DFT results

## rhombohedral yttrium oxyfluoride, substitutional palladium on the yttrium site
r2SCAN meta-GGA results
remark: this charge state isn't settled
distance from the Pd atom to its nearest neighbour, O (charge +3): 1.90 Å
displacement of the Pd atom from the lattice site (charge +3): 0.30 Å

## hafnon (hafnium silicate), substitutional palladium on the silicon site
DD-RSH-CAM results
distance from the Pd atom to its nearest neighbour, O (charge +2): 1.77 Å
displacement of the Pd atom from the lattice site (charge +2): 0.00 Å
distance from the Pd atom to its nearest neighbour, O (charge +1): 1.81 Å
displacement of the Pd atom from the lattice site (charge +1): 0.03 Å
distance from the Pd atom to its nearest neighbour, O (charge 0): 1.82 Å
displacement of the Pd atom from the lattice site (charge 0): 0.12 Å

## bixbyite lanthanum oxide, substitutional palladium on the lanthanum site, Wyckoff 8a site, 6-fold coordinated by O, mean neighbour distance 2.45 Å
r2SCAN meta-GGA results
distance from the Pd atom to its nearest neighbour, O (charge +2): 2.06 Å
displacement of the Pd atom from the lattice site (charge +2): 0.00 Å
distance from the Pd atom to its nearest neighbour, O (charge +1): 2.12 Å
displacement of the Pd atom from the lattice site (charge +1): 0.00 Å
distance from the Pd atom to its nearest neighbour, O (charge 0): 2.14 Å
displacement of the Pd atom from the lattice site (charge 0): 0.05 Å

## tetragonal barium titanate, palladium interstitial
HSE06 hybrid DFT results
remark: the perfect host is probably unstable at 0 K
distance from the Pd atom to its nearest neighbour, O (charge +3): 1.90 Å
distance from the Pd atom to its nearest neighbour, O (charge +2): 1.99 Å
distance from the Pd atom to its nearest neighbour, O (charge +1): 2.13 Å
distance from the Pd atom to its nearest neighbour, O (charge 0): 1.99 Å

## WO₃ (tungsten trioxide) [P2₁/c, monoclinic], substitutional palladium on the tungsten site
HSE06 hybrid DFT results
distance from the Pd atom to its nearest neighbour, O (charge +1): 1.88 Å
displacement of the Pd atom from the lattice site (charge +1): 0.44 Å
distance from the Pd atom to its nearest neighbour, O (charge -2): 1.92 Å
displacement of the Pd atom from the lattice site (charge -2): 0.18 Å
distance from the Pd atom to its nearest neighbour, O (charge -3): 1.94 Å
displacement of the Pd atom from the lattice site (charge -3): 0.21 Å

## quartz-type germanium dioxide, palladium interstitial
DD-RSH-CAM results
distance from the Pd atom to its nearest neighbour, O (charge +4): 1.93 Å
distance from the Pd atom to its nearest neighbour, O (charge +3): 1.88 Å
distance from the Pd atom to its nearest neighbour, O (charge +2): 2.07 Å
distance from the Pd atom to its nearest neighbour, O (charge +1): 2.10 Å
distance from the Pd atom to its nearest neighbour, O (charge 0): 2.05 Å
distance from the Pd atom to its nearest neighbour, O (charge -1): 2.15 Å

## ferroelectric LiNbO3 [R3c], Pd on Nb's site
HSE06 hybrid DFT results
distance from the Pd atom to its nearest neighbour, O (charge +4): 1.88 Å
displacement of the Pd atom from the lattice site (charge +4): 0.65 Å
distance from the Pd atom to its nearest neighbour, O (charge 0): 1.92 Å
displacement of the Pd atom from the lattice site (charge 0): 0.19 Å
distance from the Pd atom to its nearest neighbour, O (charge -1): 1.97 Å
displacement of the Pd atom from the lattice site (charge -1): 0.15 Å